Simulation summary

crystal	symmetry	functional	300 K electron mobility averaged over x, y and z [cm²/Vs]	basal-plane electron mobility at 300 K [cm²/Vs]	electron mobility parallel to c at 300 K [cm²/Vs]	μn (∥ strain plane, avg., 300 K) [cm²/Vs]	cross-plane electron mobility (normal to the strained plane, 300 K) [cm²/Vs]	300 K hole mobility μp, avg. over crystal directions [cm²/Vs]
Janus SSeSn	P3m1	PBEsol on HSE06 bands + spin-orbit coupling	99.00	97.06	102.9	97.06	102.9	17.98